DFT results

Q: What does r2SCAN meta-GGA give for BaNi2P2 in I4/mmm?
A: The modulus of elasticity in shear is 40.6 GPa, the E-modulus is 104 GPa, the Poisson ratio (ν) is 0.28, the mass density is 5.72 g/cm3, the bulk modulus (K) is 80.6 GPa and the AU is 0.82.